Calculations on Ti on Hf's site next to a vacancy of O in monoclinic HfO2 [P21/c] (on the O site with 3 Hf neighbours at a mean 2.08 Å, net spin 0 μB at charge +2 and 1 μB at charge +1) with r2SCAN meta-GGA (remark: such barriers missed their lab check, and real ones can be far lower) yield a Marcus barrier for conduction-band electron capture by the +2 charge state of 0.35 eV.
With HSE06 hybrid DFT, we obtain for F on O's site next to Hf on Si's site in α-quartz SiO2 [P3221] (charge 0, spin 1/2, about C1 symmetry, nucleus: Hf with 3 O at 1.91 to 1.92 Å and 1 F at 1.99 Å, part of the defect, 2.94 Å from the atom with the most spin) (remark: this charge is never the stable one; the isotropic part lacks core polarization) a ¹⁷⁷Hf Fermi contact hyperfine interaction of 157 MHz and a ¹⁷⁷Hf anisotropic hyperfine parameter b (A∥ = a + 2b) of 16.8 MHz.
With r2SCAN meta-GGA, we obtain for the Te_Si-Cl_i complex in diamond cubic Si [Fd-3m] (ground-state configuration in each charge state) a lowest eigenvalue of the elastic dipole tensor in charge state +1, with the Fermi level at the VBM (positive for lattice expansion) of 10.8 eV, a middle eigenvalue of the elastic dipole tensor, charge state +1, E_F at the valence band maximum (positive for lattice expansion) of 13.3 eV and a highest elastic dipole principal value for the defect with charge +1, Fermi level at the top of the valence band (expansion positive) of 34.0 eV.
Calculations on a single Mn adatom on Ru(0001) under 1.5% of biaxial tension with DFT (PBEsol) (remark: not checked against measurements) yield a lowest hopping diffusion barrier of 0.232 eV.
With r2SCAN+rVV10, we obtain for the band of the rock of CH3 bonded to Si (mixed with the antisymmetric Si-C stretch of CH3 bonded to Si; the 2nd highest in wavenumber of 3 such; 2 modes per cell) at the reacting site after the step O-H* + SiMe3(NMe2) → O-SiMe3* + HNMe2 on hydroxylated α-Al2O3(1-102) slab bearing 4.1 terminal and 4.1 bridged OH per square nanometer of surface (1.2 nm² per periodic cell) (remark: such values missed their lab check in r2SCAN+rVV10; the product may have lower forms) a harmonic frequency ω of the band's lowest-frequency mode of 740 cm⁻¹ and a ν̃_harm of the band's highest-wavenumber component of 757 cm⁻¹.
Calculations on a C atom (in a molecule with no bond to the surface; bonded to 3 H and Si; one of 2 alike) of intact adsorbed SiMe2(NMe2)2 on amorphous Si3N4 with 4.3 NH2 and 4.3 NH per nm² (coverage 0.86 per nm²) with r2SCAN on r2SCAN+rVV10 geometries (remark: one small patch, and a learned potential made the glass; the surface is metastable, as it has a lower form) yield a C Bader charge (ground state) of -0.76 e, a Bader charge of C with the core hole (hole charge included) of -1.39 e and a screening electrons gained by the adsorbate with the core hole (Bader count, which overstates charge transfer) of 0.06.
With r2SCAN with half a core hole, we obtain for an O atom (neighbours Ga at 1.85 Å (which has 4 O), Zn at 1.89 Å (4 O), In at 2.05 Å (5 O); 3.82 Å from the defect) at an O vacancy (charge +2; the missing O was bonded to 1 In and 2 Ga; nearest metals Ga at 1.7 Å, Ga at 2.1 Å, In at 2.8 Å, Zn at 3.0 Å and Ga at 3.4 Å) in amorphous In-Ga-Zn oxide (In:Ga:Zn = 1:4:1) (remark: such values missed their lab check; a learned potential made the glass) an oxygen K-edge absorption threshold shift ΔE relative to the same atom in the absence of the defect of -0.86 eV and an O K-edge XAS spectral centroid relative to that of the same atom in the absence of the defect of 0.09 eV.
With rev-vdW-DF2, we obtain for an ordered monolayer of the alcohol C8H18O (R-OH → RO* + ½ H2, R = octyl) on clean NiAl(110) surface (areal density 3.46 nm⁻², 2-molecule supercell) (remark: not checked against measurements) an energy change per molecule on reaction of the gas with the uncoated surface (negative if energy is released) of -1.49 eV, an areal reaction energy ΔE/A (uncoated surface and gas as reference, ΔE < 0 favorable) of -5.2 eV/nm² and a substrate workfunction (WF) before SAM deposition of 4.89 eV.